HSE06 ΔSCF on r2SCAN geometries gives a complex of a nitrogen substitutional on oxygen and a tin substitutional on hafnium in baddeleyite-type HfO₂ (charge +1, on the O site with 3 Hf at 2.04 to 2.14 Å, atom: Hf with 6 O at 2.04 to 2.26 Å and 1 N at 2.20 Å, 2.2 Å from the defect) (remark: such values missed their lab check, which had only other elements; the frozen core may make Hf's shifts 10 to 20% too large) a Hf 4f core-level shift relative to the perfect crystal of 0.11 eV.
HSE06 ΔSCF on r2SCAN geometries gives a complex of a germanium substitutional on silicon and a hafnium substitutional on silicon in β-Si₃N₄ (charge -2, atom: Hf with 6 N at 1.92 to 2.71 Å, part of the defect) (remark: such values missed their lab check, which had only other elements; the frozen core may make Hf's shifts 10 to 20% too large) a Hf 4f BE shift referenced to the hafnium-on-silicon defect with charge 0 of -1.12 eV.
r2SCAN ΔSCF on HSE06 geometries predicts that a Hf atom (bonded to 6 O at 2.01 to 2.22 Å; 4.2 Å from the defect's centre; 1.5 Å into the amorphous HfO2 from the interface) at interstitial O (charge -2; 0.3 Å into the amorphous SiO2 from the interface) in a stack of a-HfO₂-coated a-SiO₂ (remark: atoms' shifts narrowly missed their lab check; one small model of the interface; includes a wider rearrangement of the stack; atoms move off their sites; the frozen core made Hf's shifts 21% too large in test molecules) has a Hf 4f core-electron binding energy shift (ΔCEBE), zeroed at the interior average of the amorphous HfO₂ film without the defect of -0.48 eV.